r2SCAN+rVV10 gives MgHg2Te3 (space group I-4m2, tetragonal) a mean electron mass of 0.05 m_e.
PBEsol gives Pb6Te2SeS3 (space group C2/m, monoclinic) (remark: doubtful) a mean electron mass of 0.12 m_e.
PBEsol gives Zr3SiGe2N8 (space group C2, monoclinic) a mean electron mass of 0.58 m_e.
PBE predicts that Ba2SnPbHf4O12 (space group Pmm2) has a mean electron mass of 1.02 m_e.